DFT results

We ran HSE on a complex of a W substitutional on Hf and a Sn substitutional on Hf in baddeleyite-type hafnia (charge -1, spin 1/2, about C1 symmetry, nucleus: Hf with 7 O at 2.05 to 2.24 Å, 3.4 Å from the atom with the most spin) (remark: hardly checked against measurements for such a metal; this charge is never the stable one; may be spin-contaminated; the isotropic part lacks core polarization) and found that its isotropic ¹⁷⁷Hf hyperfine coupling a is 15.8 MHz and its axial ¹⁷⁷Hf hyperfine coupling b (A∥ = a + 2b) is 0.49 MHz.